DFT results

* Cd2SeSO8 (Pm), +1% biaxial strain in the (001) plane: PBEsol+D3 calculated band gap 2.04 eV
* hexagonal Be3La2P4 (P-6m2, #187): HSEsol calculated band gap 0.00 eV
* tetragonal Ca2TiSnO6 (I4/m, #87), pressurized to 8 GPa: revTPSS calculated band gap 3.63 eV
* In6AlP3Sb4 (R3m), at 0.5 GPa: HSE03 calculated band gap 0.00 eV
* cubic Ba3Ca (Pm-3m, #221): DFT (PBE) calculated band gap 0.00 eV
* hexagonal CuH (copper(I) hydride) (P63mc, #186): HSEsol calculated band gap 1.54 eV
* PbTiSe3, nanosheet: HSEsol calculated band gap 0.00 eV
* orthorhombic B2NAs (Cmm2, #35): GW (G0W0@PBE) calculated band gap 1.21 eV
* Ge3SiO8 (R-3), +2.4% biaxial strain in the (0001) plane: DFT (PBEsol) calculated band gap 1.20 eV
* AlB3N4 (Imm2): GFN1-xTB (tight binding) (remark: doubtful: it relaxed to a cell whose proportions differ from the given one's by over 8%) calculated band gap 0.77 eV
* AlBN2 (P-3m1): DFT (PBE) calculated band gap 2.08 eV
* tetragonal Al2PAs (P-4m2, #115): HSE06@PBE calculated band gap 1.89 eV